Formula  Symmetry  System  Functional  Mean density of states in a window of roughly ±0.2 eV centred on EF [states/eV per atom]
Nb5Pb  No. 65  [001], [100] shear strain component = +1.2%  OFR2  0.848
Cu5Zn4Ga  No. 123  -  HISS  0.183